DFT results

alpha-RhBi2; r²SCAN+rVV10; spin polarisation of the current, negative for the minority spin 0.00 %; root-mean-square Fermi velocity 4.94 10⁵ m/s; lowest plasma frequency of any direction 1.35 eV; resistivity times mean free path 62.4 10⁻¹⁶ Ω m²; resistivity times mean free path, along the best axis 49.1 10⁻¹⁶ Ω m²; resistivity times mean free path, along the worst axis 122.8 10⁻¹⁶ Ω m²
SrHgSn (space group P6_3mc, #186); r²SCAN+rVV10; energy of formation -0.67 eV/atom
K2Na3SiP3 (space group Pnma, #62); r²SCAN; density 1.95 g/cm³; energy above competing phases -10 meV/atom; cohesive energy 2.76 eV/atom
AgZnGaTe3 (space group P-4, #81); r²SCAN+rVV10; volume 29.4 Å³/atom
GaMoO4 (space group I4_1md, #109); r²SCAN+U; shear modulus 105 GPa; Young's modulus 271 GPa
Ta4MoC4 (space group I4/m, #87); r²SCAN; density 13.46 g/cm³; energy above competing phases -10 meV/atom; cohesive energy 8.17 eV/atom; states at Fermi level 0.24 per eV per atom
YInTe3 (space group Ama2, #40); r²SCAN; net moment 0.00 μB/atom
CdBe3S4 (space group R3m, #160); r²SCAN; density 3.30 g/cm³; energy above competing phases 114 meV/atom; cohesive energy 4.04 eV/atom
ZrFeAl (space group Cmcm, #63); r²SCAN; energy of formation -0.40 eV/atom
pyrochlore Lu2V2O7, bands: r2scan; r²SCAN; width W of the frontier d bands 1.34 eV; strongest hopping in the frontier d bands 0.186 eV; spread of the frontier d orbitals' levels 0.31 eV
tricalcium aluminate (space group I4/mmm, #139); r²SCAN+rVV10; calculated Kane energy of the transition across the least direct gap 0.00 eV
SrCdGa4O8 (space group Imm2, #44); r²SCAN; density 5.43 g/cm³; energy above competing phases 36 meV/atom; cohesive energy 4.76 eV/atom
scandium(III) sulfide (space group R-3, #148); r²SCAN+rVV10; lattice thermal conductivity along a at 300 K by the Boltzmann equation in r2SCAN 5.54 W/(m K); lattice thermal conductivity along b at 300 K by the Boltzmann equation in r2SCAN 5.54 W/(m K); lattice thermal conductivity along c at 300 K by the Boltzmann equation in r2SCAN 5.00 W/(m K); free path beyond which half of the heat is carried at 300 K by the Boltzmann equation in r2SCAN 68.6 nm; mean lattice thermal conductivity with one isotope of each element at 300 K by the Boltzmann equation in r2SCAN 5.37 W/(m K); share of the heat-carrying phonons' scattering that is by four-phonon collisions at 300 K by the Boltzmann equation in r2SCAN 5.2 %
MoAl5 (10-14) (space group R-3c, #167); r²SCAN; work function 4.42 eV
CdIn3Sb3Te (space group R3m, #160); r²SCAN+rVV10; net moment 0.00 μB/atom
NbMo4 (11-20) (space group R-3m, #166); r²SCAN; work function 4.47 eV